Computed values

* Si(100)-(2×1), with one Cl on each dimer atom, one impact of a neutral 50 eV Ar atom, incident at 55° from the normal, on a line that passes 0.91 Å from Cl 1.9 Å above the top and 1.65 Å from Si 1.2 Å below the top, slab at 0 K, depths below the host's highest atom, negative above it: r2SCAN molecular dynamics (remark: one trajectory, not a mean) depth of the projectile (at 0.8 fs) -5.57 Å, depth of the projectile (at 5 fs) -5.20 Å, depth of the projectile (at 9.2 fs) -4.83 Å, depth of the projectile (at 13.4 fs) -4.45 Å, depth of the projectile (at 17.6 fs) -4.08 Å, depth of the projectile (at 21.7 fs) -3.71 Å